formula & symmetry & functional & magnetic moment per atom [μB per atom] \\
\hline
BaGa2O4 & I-4 & r²SCAN & 0.00 \\
Cr2TiSnO8 & Imm2 & r2SCAN+U & 0.33 \\
Cs3FeO5P & Ama2 & r2SCAN+U & 0.00 \\
RhTeTi6 & Pm-3 & PBE & 0.00 \\
Be3O4Sr & P6322 & r2SCANh & 0.00 \\
K2ScSe4Y & R-3m & r2SCAN+rVV10 & 0.00 \\
TiZn4Zr & F-43m & r²SCAN & 0.42 \\
MoRbS2 & C2/c & r2SCAN+rVV10 & 0.00 \\
RbLaV2O6 & P4/mmm & r2SCAN+U & 0.00 \\
AsF6In & R-3m & r²SCAN & 0.00 \\
Fe4Mn & R-3m & r²SCAN & 2.96 \\
Cl4PtTl2 & P4/mmm & r²SCAN & 0.00 \\